{"formula": "GaAs", "sg": "F-43m", "case": "Frank partial of interstitial type, Burgers vector 1/3⟨111⟩, line along ⟨110⟩, fault plane (111), core structure: 5/7 ring, with every atom fourfold, dipole array with cores 20 Å apart", "xc": "r²SCAN", "remark": "not checked against measurements; the cell has little or no gap, so it may not be converged", "minimum bond angle at the As core [degrees]": 83, "largest bond angle in the As core [degrees]": 136}
{"formula": "InP", "sg": "F-43m", "case": "30° Shockley partial, Burgers vector 1/6⟨112⟩, line along ⟨110⟩, glide plane (111), core structure: glide set, unreconstructed, dipole array with cores 20 Å apart", "xc": "r²SCAN", "remark": "not checked against measurements; the cell has little or no gap, so it may not be converged", "minimum bond angle at the In core [degrees]": 94, "largest bond angle in the In core [degrees]": 126}
{"formula": "CdTe (cadmium telluride)", "sg": "F-43m", "case": "Frank partial bounding an intrinsic stacking fault, b = 1/3⟨111⟩, ξ = ⟨110⟩, SF plane (111), best core geometry from the search, dipole configuration under periodic boundary conditions, core spacing 22 Å", "xc": "r²SCAN", "remark": "not checked against measurements", "minimum bond angle at the Cd core [degrees]": 60, "largest bond angle in the Cd core [degrees]": 146, "lower bound of the signed atomic volume change (Voronoi, vs. bulk) at the cadmium core [%]": -10.4, "max. ΔV/V_bulk of the atomic Voronoi cells at the Cd core [%]": 19.9}
{"formula": "GaP (gallium phosphide)", "sg": "F-43m", "case": "Frank partial bounding an intrinsic stacking fault, b = 1/3⟨111⟩, ξ = ⟨110⟩, SF plane (111), best core geometry from the search, dipole configuration under periodic boundary conditions, core spacing 17 Å", "xc": "r²SCAN", "remark": "not checked against measurements", "minimum bond angle at the Ga core [degrees]": 90, "largest bond angle in the Ga core [degrees]": 145, "lower bound of the signed atomic volume change (Voronoi, vs. bulk) at the gallium core [%]": -7.0, "max. ΔV/V_bulk of the atomic Voronoi cells at the Ga core [%]": 20.0}